r2SCAN+D3(BJ) predicts that orthorhombic O4PtSn (Cmmm) ((100) in-plane biaxial strain of +0.75%) has an atomic volume of 11.6 A^3/atom.
DFT-r2SCAN predicts that tetragonal Ag4Ca2Ga3Mg (P-4m2) has an atomic volume of 21.1 A^3/atom.
LAK predicts that tetragonal Nb5W4 (I4/mmm) ((001) in-plane biaxial strain of -1%) has a N(E) within ~0.2 eV of EF of 0.776 states/eV per atom.
DFT-PBEsol gives tetragonal Co2GdGe2 (I4/mmm) (sheared by +3% between the [001] and [100] axes) (remark: doubtful: the result may have an error that comes from the set-up or the analysis) a maximum local spin moment of 7.027 μB.